First-principles data

* Pt3Cu (No. 47), (110) surface, 6.8 Å film: WC calculated band gap 0.00 eV